ordered Sn₀.₅Si₂.₅C (space group No. 8), +1.5% biaxial strain parallel to (001) by MACE-MPA-0 (machine-learned potential) → energy relative to the unstrained cell 3.225 meV/atom, mean in-plane stress, positive in tension 2.099 GPa
ordered Sn₀.₁₂₅Si₀.₃₇₅Ge₀.₅ (space group No. 115), +1.6% strain applied along the [001] axis by GFN1-xTB (tight binding) → energy relative to the unstrained cell 1.261 meV/atom, uniaxial stress, positive in tension 1.051 GPa
Mg₁₄CuCoO₁₆ (space group No. 123), -4.5% biaxial (001) strain at constant perpendicular cell length by DFT (PBEsol) → energy relative to the unstrained cell 55.28 meV/atom, mean in-plane stress, positive in tension -23.44 GPa
ordered Si₀.₅Ge₂.₅N₄ (space group No. 9), -2.4% biaxial (001) strain at constant perpendicular cell length by DFT (PBEsol) → energy relative to the unstrained cell 19.45 meV/atom, mean in-plane stress, positive in tension -11.16 GPa